At the GGA-PBEsol level, YNiSi [I41md] (wavelength: 633, thickness: 10) shows a least plasma energy over polarisations of 3.96 eV, a ratio of the second-greatest to the greatest of the three principal plasma energies of 1, a reflectance at 633 nm of 62 %, a plasmonic quality −ε1/ε2 at 633 nm of 0.58, a lightness L* of 80 and a redness a* of -3.

At the r²SCAN level, TaSn₂S₂ [R3m, no. 160] shows a least plasma energy over polarisations of 3.57 eV, a share of sunlight that a flat surface absorbs of 33 %, a plasmonic quality −ε1/ε2 at 633 nm of 0.76, a reflectance at 633 nm of 65 % and a transmittance of daylight through a film 10 nm thick of 35 %.

According to r²SCAN+rVV10, CaMgGaN [Pmmn] has a least plasma energy over polarisations of 0.82 eV, a share of sunlight that a flat surface absorbs of 43 %, a plasmonic quality −ε1/ε2 at 633 nm of 0.43, a reflectance at 633 nm of 51 %, a transmittance of daylight through a film 10 nm thick of 48 % and a contrast of the reflectance between polarisations at 633 nm of 62 points.

According to r²SCAN+rVV10, Cu₂CaNaO₄ [Amm2, no. 38] has a least plasma energy over polarisations of 0.52 eV, a share of sunlight that a flat surface absorbs of 68 %, a plasmonic quality −ε1/ε2 at 633 nm of 0.00 and a reflectance at 633 nm of 29 %.